DFT (LDA) run on anatase-type TiO2 doped with 1 Ti-site In and 1 O-site Cl per 8 formula units, relaxed to zero stress, lowest-energy configuration sampled (remark: the same calculation in r2SCAN+rVV10 missed its lab check; functionals give different forms of the anatase cell; these methods wrongly put other TiO2 phases below rutile) finished: total-energy difference (this phase minus rutile) = 64.2 meV per formula unit
HSE06 on r2SCAN geometries run on Si3Ge (P-4m2) with Te on 4.17% of the Si sites (1.5×10²¹ cm⁻³), ordered alloy, periodic array of neutral dopants, site beside 2 Si and 2 Ge, at the undoped r2SCAN lattice, site symmetry mm2, no spin-orbit coupling (remark: this method missed its lab check; another form is close in energy, and other methods may prefer it) finished: calculated shift in band-gap energy when the undoped host is given as many electrons, balanced by a uniform positive background charge = -0.111 eV
HSE06 on r2SCAN geometries run on low-density a-InGaZnO4 (ρ = 4.75 g/cm³), In atom (bonded to 6 O; to 5 O without the defect; 3.37 Å from the defect) at interstitial H (charge -1; as a hydroxyl; nearest metals Ga at 2.4 Å, Ga at 2.5 Å, Zn at 2.5 Å, Zn at 3.2 Å and In at 3.4 Å) (remark: such values missed their lab check, which had only other elements; a learned potential made the glass; metals trap two of the electrons, and in HSE06 such forms are almost never as stable as charge +1; includes a lasting rearrangement of the glass) finished: ¹¹⁵In nuclear quadrupole coupling constant (C_Q) = 285 MHz
r2SCAN-D4//ωB97X-D3(BJ) run on gas-phase dissociative electron attachment e⁻ + SnCl4(NMe3) → SnCl3(NMe3) + Cl⁻ (remark: not checked against measurements) finished: minimum energy thermochemically required for the reaction at 0 K = -0.31 eV
ωB97M-V//ωB97X-D3(BJ) run on dissociative electron attachment to gas-phase AsH2(NCO) yielding H⁻ and AsH(NCO) (remark: not checked against measurements) finished: minimum energy thermochemically required for the reaction at 0 K = 2.14 eV
DFT-PBEsol run on Al at the Rh(111)/TiN(111) coincidence interface with N-terminated TiN, A = 1.00 nm² per solute, coincidence lattice of 16:13 surface meshes, azimuthal rotation 13.9°, TiN strained by -0.4% and -0.4% (remark: not checked against measurements; an idealized interface, with no sites tried inside the TiN) finished: solute binding energy at the most stable site relative to a substitutional site in bulk Rh, negative if bound = -0.21 eV
PBE0-D3(BJ) run on gaseous Ag(OtBu) finished: d_Ag-O (central atom-ligand bond) = 2.029 angstrom, IAO charge on the central Ag = 0.59 e, atoms-in-molecules (AIM) charge of the central Ag atom = 0.55 e
r2SCAN+rVV10 run on a-HfO2 with an OH site density of 6.7 sites/nm², reaction Ru(dmbd)(CO)3 → Ru(dmbd)(CO)2* + CO (Ru(dmbd)(CO)3 = tricarbonyl(2,3-dimethylbutadiene)ruthenium), in-plane cell area 1.19 nm² (remark: not checked against measurements; one patch of a glass that a learned potential made; other bonds change too) finished: E(adsorbed products) − E(separated reactants) = 0.37 eV, overall energy change of reaction from isolated reactants to isolated products = 0.57 eV, reaction energy for desorption of the gaseous product = 0.20 eV